free-standing (111) slab of monoclinic (P21/c) Hf0.5Zr0.5O2 with 5 cation layers, layered Hf/Zr ordering, 2 adsorbed H2O per face, 49 Å² surface cell by one-shot HSE06 on r2SCAN+rVV10 orbitals and geometries (remark: this method missed its lab check; sensitive to the arrangement of H; the k-mesh can miss a band edge) → ionization energy (IE) from the bulk VBM to the higher of the two faces' vacuum levels 7.60 eV, bulk-referenced ionization potential on the side with the lower vacuum level 7.57 eV
a free-standing (111) film of 5 cation layers cut from monoclinic (P21/c) ZrO2, with 1 HCl taken up on each face per 49 Å² cell by one-shot HSE06 on r2SCAN+rVV10 orbitals and geometries (remark: this method missed its lab check; sensitive to the arrangement of H; the k-mesh can miss a band edge) → ionization energy from the bulk VBM averaged over both surfaces 8.80 eV
free-standing (211) slab of antipolar orthorhombic (Pbca) HfO2 with 5 cation layers, +3% biaxially strained bare slab, indexed to a 10.0 × 5.2 × 5.0 Å cell by r2SCAN+rVV10 (remark: not checked against measurements; the k-mesh can miss a band edge) → ionization potential (IP) at the face with the higher vacuum level 6.97 eV, ionisation potential referenced to the lower of the two faces' vacuum levels 6.26 eV, electron affinity χ on the side with the higher vacuum level 2.99 eV, electron affinity of the surface with the lower vacuum level 2.28 eV, theoretical E_g (counting any surface states) 3.98 eV
isolated slab of 4 cation layers cleaved from bulk rutile TiO2 (P42/mnm) along the (110) plane, biaxial strain ε = +2%, bare surfaces by r2SCAN+rVV10 (remark: the same calculation in HSE06 missed its lab check; the k-mesh can miss a band edge) → ionization energy from the bulk VBM averaged over both surfaces 7.21 eV
unsupported w-AlN(0001) film (P6_3mc, 10 cation layers), (2×2) cell, OH⁻(ads) on the (+) face, H⁺(ads) on the (−) face, 3 of each per 33 Å² by r2SCAN+rVV10 (remark: the same calculation in HSE06 missed its lab check; sensitive to the arrangement of H; the k-mesh can miss a band edge) → depth of the bulk valence band maximum below the vacuum level of the positive polar face 6.44 eV, bulk-based ionization potential (IP) of the negative polar face 3.69 eV